First-principles data

Formula, System, Theory, Remark, Mean energy of the lowest majority-spin Ta d level in the conduction band (above the valence band edge) [eV], Bottom of the lowest majority-spin Ta d level in the conduction band (above the valence band edge) [eV], Top of the lowest majority-spin Ta d level in the conduction band (above the valence band edge) [eV], Filling of the lowest majority-spin Ta d level in the conduction band [%], Share on Ta of the lowest majority-spin Ta d level in the conduction band [%]
rutile GeO2 (P42/mnm) with a 2.08% Ta fraction on the Ge sublattice (7.5×10²⁰ cm⁻³), "periodically doped with neutral impurities, r2SCAN cell parameters from before doping, excluding SOC", TASK on r²SCAN geometries, not checked against measurements, 5.18, 5.13, 5.23, 0.0, 62
α-Ga2O3 (R-3c) doped with Ta on 6.25% of the Ga sites (2.6×10²¹ cm⁻³), "periodically doped with neutral impurities, r2SCAN cell parameters from before doping, excluding SOC", TASK on r²SCAN geometries, "not checked against measurements; dopant states pin the Fermi level, so the carrier count is an estimate", 5.26, 5.20, 5.33, 95, 78